With r²SCAN, we obtain for the (10-11) surface of Ta3C2 in R-3c, #167 (6.7 Å slab) a density of states within about 0.2 eV of the Fermi level of 0.575 states/eV per atom.

Calculations on BaScIrO6 in P312, #149 with GGA-PBEsol (remark: without LO-TO splitting) yield a top optical phonon of 719 cm⁻¹.

Calculations on a neutral Sc antisite on the Au site in ScPdAuAg in I-4m2, #119 (32 atoms per supercell) with r²SCAN yield a mean outward shift of the defect site's first shell of neighbours of 0.019 Å and a largest shift of a host atom of 0.163 Å.

With HSE06, we obtain for In substituting for Bi in NiBiTe in P3m1 (1 in 9) a substitution energy of 0.1 eV.

Calculations on NbSn2 in I4/mcm, #140 with GGA-PBEsol yield a density of states within about 0.4 eV of the Fermi level of 0.608 states/eV per atom, a shear modulus (Hill average) of 55.65 GPa, a Young's modulus (Hill average) of 142.3 GPa, an elastic constant C11 of 175.9 GPa, an elastic constant C12 of 65.55 GPa and an elastic constant C13 of 76.07 GPa.

With r²SCAN, we obtain for A15 Cr3Si a lattice constant a of 4.480 Å. Experiment gives it a = 4.555 Å (A15).

Calculations on a neutral P vacancy (site 2 of 4) in TaNb5P6 in C2, #5 (36-atom host supercell, chemical potentials taken from the elemental phases) with r2SCAN+SOC (remark: doubtful: it includes the strain energy of another functional's geometry) yield a defect formation energy of 4.3 eV.

With rev-vdW-DF2, we obtain for an Al-for-In substitution (site 2 of 2) in Ni6In2SnSb in P2, #3 (1 in every 6 substituted) a density of states within about 0.4 eV of the Fermi level of 0.614 states/eV per atom.

Calculations on Ba3Os2RuRh3P6 in F222 with PET-MAD-S 1.6 (machine-learned potential) yield a volume of 20 Å³ per atom.

With HSE06+D3(BJ), we obtain for a neutral Se antisite on the Te site (site 6 of 8) in Bi4Sb2SeTe8 in P3m1, #156 (45 atoms per supercell) a theoretical widest gap near the Fermi level of 0.650 eV and a theoretical gap between filled and empty levels of 0.650 eV.

Calculations on TaNbMo2 in Cmm2, #35 with HSE06 yield a theoretical band gap of 0.0 eV.

Calculations on the (110) surface of AgAuSn in F-43m, #216 (9.0 Å slab) with r2SCAN+SOC (remark: doubtful: it includes the strain energy of another functional's geometry) yield a surface energy of 0.7 J/m².

With rMS-RPBEl, we obtain for a Ta-for-Ti substitution in TiRh4Zn2Al in P4/mmm, #123 (1 in every 4 substituted) a density of states within about 0.4 eV of the Fermi level of 0.218 states/eV per atom.

With GGA-PBEsol, we obtain for Fe2BiSbO8 in Immm, #71 (remark: not the ground state; doubtful) an energy of formation of -1.2 eV per atom.

Calculations on the (010) surface of SrAgCrTe3 in P2_1/m, #11 (8.4 Å slab) with GGA-PBEsol yield an electron affinity of 4.2 eV.

With MACE-MPA-0 (machine-learned potential), we obtain for FeCo3 in Pm-3m, #221 a volume of 11 Å³ per atom.